When the aqueous cleavage of the Si-Si bond of SiH2(OH)-SiH2PH2 (a cluster model of phosphorus-doped silicon) by water (3 further explicit waters, in pure water, direct path with no adduct) is calculated with DLPNO-CCSD(T)/CBS//B3LYP-D4 plus ωB97M-V/SMD solvation (remark: this method missed its lab check), the overall free-energy barrier ΔG‡ (25 °C, largest climb from the reactants or any earlier minimum) is 114.8 kJ/mol and the lg(k/s⁻¹) per bond from Eyring theory in pure H2O at 25 °C is -7.3.
When the reaction in water in which H₂O₂, acting with the F⁻ anion, oxidizes the Ge–Si bond of GeH₂(SiH₃)-SiH₃ (a molecular model of SiGe) (3 additional explicit water molecules, 1 M preassociated etchant, stepwise oxidation) is calculated with PBE0-D3(BJ)/SMD//B3LYP-D4 (remark: this method missed its lab check; ωB97M-V's barriers for Ge and SiGe are far above those from measured etch rates), the overall free-energy barrier ΔG‡ (25 °C, largest climb from the reactants or any earlier minimum) is 97.5 kJ/mol and the log₁₀(k_TST/s⁻¹) per bond (25 °C, [preassociated etchant] = 1 M) is -4.3.
We ran LC-ωPBE-D3(BJ)/SMD//B3LYP-D4 on the cleavage of the Si–O bond by NH₃ in water for the Si(OH)F₂-OSiH₃ cluster model of SiO₂ (with 3 extra explicit water molecules and 1 M etchant, via an associative route) (remark: this method missed its lab check) and found that its Gibbs free energy barrier at 25 °C (largest rise from the reactants or any preceding minimum, including off-path minima) is 73.5 kJ/mol and its base-10 logarithm of the per-bond Eyring rate in s⁻¹ at 25 °C and an etchant concentration of 1 mol L⁻¹ is -0.1.
We ran LC-ωPBE-D3(BJ)/SMD//B3LYP-D4 on Zr-N cleavage by aqueous OH⁻ etchant on surface-oxidized Zr nitride (surface cluster model Zr(OH)₃-NHZr(OH)₃) (hydrolysis reaction, 3 additional explicit waters, etchant concentration 1 mol/L) (remark: this method missed its lab check; rough, as its top isn't a saddle; the metal has fewer neighbors than in many solids, so may react far more easily than its film; the metal may hold too few waters; ωB97M-V's barriers on metals are below measured ones; forms with a further bridge, which can be much lower, were left out) and found that its overall free-energy barrier ΔG‡ (25 °C, largest climb from the reactants or any earlier minimum) is 45.6 kJ/mol and its base-10 logarithm of the per-bond Eyring rate in s⁻¹ at 25 °C and an etchant concentration of 1 mol L⁻¹ is 4.8.